scalar-relativistic Hartree-Fock run on an isolated pair of neutral B and Sr atoms, lowest electronic state found, relative to the separate atoms (remark: not checked against measurements) finished: interatomic potential energy U(r) at r = 1.5 Å = 8.215 eV, interatomic potential energy U(r) at r = 1.6 Å = 6.004 eV, interatomic potential energy U(r) at r = 1.8 Å = 2.886 eV, interatomic potential energy U(r) at r = 2 Å = 1.009 eV, interatomic potential energy U(r) at r = 2.2 Å = -0.018 eV
r2SCAN with a full core hole run on a-In–Ga–Zn–O with cation ratio In:Ga:Zn = 5:1:3, O atom (neighbours In at 2.03 Å (which has 6 O), In at 2.08 Å (6 O), Zn at 2.11 Å (5 O), In at 2.27 Å (6 O)), no defects, quench #2, broadening = 1 eV, energy calibrated to expt. ZnO peak (remark: such values missed their lab check; a learned potential made the glass) finished: X-ray absorption onset E_onset at the O K edge (0.25 Mb criterion) = 531.57 eV, normalized first moment of the O K-edge XAS spectrum over 528–548 eV = 538.52 eV, X-ray absorption peak energy Ep (O K edge, 1st of 4 peaks) = 533.2 eV, O K-edge photoabsorption peak location (no. 2 of 4) = 535.9 eV, O K-edge absorption peak energy (3rd of 4 peaks) = 539.5 eV, photon energy of the 4th of 4 absorption maxima at the oxygen K edge = 542.4 eV
ωB97X-D3(BJ) run on gaseous Si(O)Me⁻, singlet, anion of: methyloxosilicon finished: zero-point vibrational energy = 1.019 eV, highest vibrational frequency in the harmonic approximation = 3087 1/cm
rev-vdW-DF2 with HSE06 band edges run on cubic Y2O3 [Ia-3], Ag substitutional on Y, 8a site, 6-fold coordinated by O, average neighbour distance 2.28 Å, with elemental reservoirs (remark: not checked against measurements) finished: defect formation enthalpy with the Fermi energy at midgap = 9.08 eV, favored charge state for the Fermi level at the gap center = -2 e